Simulation summary

Formula  Space group  System  Functional  Remark  Integrated p spin density inside the atomic PAW sphere [electrons]
alpha-quartz SiO2  P3221  B on Si's site next to Ga on Si's site, charge -1, spin 1/2, about C1 symmetry, nucleus: O with 1 B at 1.44 Å and 1 Si at 1.60 Å, 2.31 Å from the atom with the most spin  HSE06 hybrid DFT  -  0.057
HfO2  Pca21  Si on Hf's site, charge +1, spin 1/2, about C1 symmetry, nucleus: O with 1 Si at 1.87 Å and 2 Hf at 2.10 to 2.23 Å, 2.23 Å from the atom with the most spin  HSE06 hybrid DFT  the electron may be partly the host's own  0.210
sapphire (alumina)  -  O self-interstitial, charge +1, spin 1/2, about C1 symmetry, nucleus: O with 4 Al at 1.87 to 1.99 Å, 2.34 Å from the atom with the most spin  HSE06 hybrid DFT  -  0.032
wurtzite ZnO  P63mc  P on O's site, charge 0, spin 1/2, about C1 symmetry, nucleus: O with 4 Zn at 1.97 to 1.98 Å, 3.22 Å from the atom with the most spin  HSE06 hybrid DFT  -  0.050
β-Si3N4  P63/m  Sn on Si's site, charge -1, spin 1/2, about Cs symmetry, nucleus: N with 2 Si at 1.67 to 1.69 Å and 1 Sn at 2.05 Å, 2.05 Å from the atom with the most spin, mean of 2 alike  HSE06 hybrid DFT  this charge is never the stable one  0.071